{"formula": "monoclinic Zn₂Hg₄TeSSe₄", "sg": "Cm", "case": "2/2 SL", "xc": "PBEsol", "formation energy per atom [eV/atom]": -0.32}
{"formula": "orthorhombic dicobalt carbide", "sg": "Pnnm", "xc": "PBEsol", "N(E) within ~0.4 eV of E_F [states/eV per atom]": 1.035}